Computed values

When cubic KMo2F7 (space group Fm-3m, #225) is calculated with r2SCAN+U, the calculated band gap is 1.91 eV.